compound; symmetry; theory; result
Sc6Zn2N; #225; DFT (r2SCAN); "shear modulus 61 GPa; elastic modulus 146 GPa"
KAgO(101) [I4/mmm]/WS2(0001) [P63/mmc]; -; r2SCAN+rVV10; "work of separation per unit area 0.246 J m-2; minimum atom–atom distance between film and substrate 3.00 Å; interface dipole -1.29 eV"
I4/mmm MoSi2(001) on P63/mmc Nb4AlC3(0001); -; r2SCAN+rVV10; "work of separation per unit area 4.47 J m-2; minimum atom–atom distance between film and substrate 2.43 Å; Φ(MoSi2) − Φ(Nb4AlC3) 0.0133 eV"
Fm-3m PbF2(110) on Pbam PbZrO3(100); -; r2SCAN+rVV10; "work of separation per unit area 0.814 J m-2; minimum atom–atom distance between film and substrate 2.14 Å; interface dipole -0.0799 eV"